## HfTiVN3 [P-3m1], Zr substituting for Ti, 25% Zr
rSCAN results
DOS within ~0.4 eV of EF: 0.515 states/eV per atom